adsorbed platinum cluster of 2 atoms on clean monoclinic HfO2(-111), minimum-energy configuration found, non-reacted with the surface
functional: r2SCAN+rVV10
remark: this method missed its lab check; rests on an intact structure that is metastable against reacting with the surface; a lower structure may have been missed
E_b = [n E_adatom/slab − E_cluster/slab − (n − 1) E_slab]/n: 0.78 eV
E_(N−1) + E_1 − E_N (adsorbed clusters and isolated adatom): 1.55 eV